Compound, Space group, Theory, States at the Fermi level [per eV per atom]
tetragonal Ge1 Ir1 La1 O1, P4/nmm, DFT (r2SCAN), 0.18
tetragonal Ag2 Ce1 O2 Se2 U1, P4mm, DFT (r2SCAN), 0.24
tetragonal Ba2 Ge1 Pd3 Sn4, P-4m2, DFT (r2SCAN), 0.45
Ta2Nb3Ru2, C2/m, DFT (r2SCAN), 0.51